First-principles data

HISS+SOC run on tetragonal Ag2HgGeSe4 (I-42m), (100) face, d_slab = 5.9 Å finished: VBM depth below vacuum = 6.56 eV
HSE06+D3(BJ) run on trigonal Mg2Al2Se3Te2 (P-3m1), neutral missing Se atom (6-fold site), supercell of 36 atoms finished: calculated largest gap near E_F = 1.381 eV, calculated energy gap between occupied and unoccupied states = 0.259 eV
HSE run on Ta3Cu2 (I4/mmm), neutral Ta vacancy (9-fold site), 25-atom cell, Cu-rich (remark: doubtful: it includes the strain energy of another functional's geometry) finished: defect formation enthalpy ΔH_f = 2.90 eV
HSE03 run on tetragonal Zr2NbAu (P4/mmm), (110) face, d_slab = 4.8 Å finished: work function φ = 3.98 eV